crystal  system  theory  remark  result
bare RuAl(110)  ordered monolayer of the thiol C8H18S (R-SH → RS* + ½ H2, R = octyl), 3.99 molecules per nm², 1 per cell  rev-vdW-DF2  not checked against measurements; r2SCAN+rVV10's magnetism here may be an artefact  reaction energy per molecule relative to the uncoated surface and gas-phase molecules (negative = favorable) -2.78 eV; area-normalized reaction energy with respect to the uncoated substrate and the vapor (negative values favorable) -11.1 eV/nm²; bare-surface work function Φ_0 4.96 eV
adsorbate-free Au(111) surface  ordered monolayer of the carboxylic acid C7HF5O2 (R-COOH → RCOO* + ½ H2, R = pentafluorophenyl), 3.43 molecules per nm², 2 per cell  optB88-vdW on rev-vdW-DF2 geometries  not checked against measurements; without the herringbone reconstruction  reaction energy per molecule relative to the uncoated surface and gas-phase molecules (negative = favorable) -0.35 eV
adsorbate-free Ir(111) surface  ordered monolayer of the phosphonic acid C2H7O3P (R-PO(OH)2 → RPO3H* + ½ H2, R = ethyl), 4.49 molecules per nm², 2 per cell  BEEF-vdW on rev-vdW-DF2 geometries  not checked against measurements; a thicker slab probably binds a little more strongly  reaction energy per molecule relative to the uncoated surface and gas-phase molecules (negative = favorable) -0.84 eV
bare tetragonal SrTiO3(001), SrO-ended  ordered monolayer of C6H6O (R-OH → RO* + H*, R = phenyl, H* on a surface anion), 4.95 molecules per nm², 3 per cell  BEEF-vdW on rev-vdW-DF2 geometries  not checked against measurements  reaction energy per molecule relative to the uncoated surface and gas-phase molecules (negative = favorable) -1.32 eV